We ran HSE06 on the point defect Co_Si in elemental silicon (charge 0, spin 1/2, about C3v symmetry, nucleus: Si with 1 Co at 2.31 Å and 3 Si at 2.35 Å, 2.31 Å from the atom with the most spin) (remark: not fully relaxed; may be spin-contaminated; the isotropic part lacks core polarization) and found that its smallest-magnitude principal value of the ²⁹Si hyperfine tensor is -38.9 MHz, its ²⁹Si hyperfine parameter A_2 (principal values ordered by magnitude) is -38.9 MHz and its ²⁹Si HF tensor principal value A_ii (largest in magnitude) is -65.3 MHz.